Simulation summary

Within PET-OMat-S (machine-learned potential), the indium gallium antimonide InGaSb$_{2}$ (C222) is found to have an average volume per atom of 26 Å³/atom.
Within optB86b-vdW, the Pd-Ru-Co compound PdRuCo$_{8}$ (P2/c) (2 + 2 superlattice) is found to have a net spin moment of 1.3 μB/atom.
Within PBE, MgSSeZn (Pm) (2 + 2 superlattice) is found to have a density ρ of 3.574 g/cm^3, a mean distance to the closest neighbouring atom of 2.432 Å, a cell length a of 6.992 Å, a b of 4.037 Å, a c of 13.22 Å and a β angle of the conventional unit cell of 90.03 degrees.
Within PET-OMAD-S (machine-learned potential), Mg$_{3}$P$_{4}$Sb$_{2}$ (P-43m) is found to have a compression modulus of 53 GPa.
Within LDA, a two-dimensional structure of SSeTi (two layers, parallel, Se over S) (remark: doubtful) is found to have a vacuum work function of 5.7 eV.
Within EAM (force field), Pt2CuAl (P4/mmm) (remark: doubtful: it relaxed to a cell whose proportions differ from the given one's by over 8%) is found to have an average volume per atom of 14 Å³/atom.
HgZnSeS (P3m1) was studied in rev-vdW-DF2 (remark: doubtful: it includes the strain energy of another functional's geometry), where its formation energy from the elements equals -0.5 eV/atom.
Within PET-MAD-S 1.6+D3(BJ) (machine-learned potential), a two-dimensional structure of platinum sulfide PtS$_{2}$ (two layers, parallel, S over Pt) is found to have an interlayer binding energy of the bilayer of 0.457 J m⁻².